DFT results

Q: What does r2SCAN meta-GGA give for NiW2Ti in P4/nmm?
A: The density is 13.51 g/cm^3, the E_compound − E_competing phases is 40 meV/atom, the E_coh is 6.50 eV atom⁻¹ and the density of states at the Fermi level is 0.45 per eV per atom.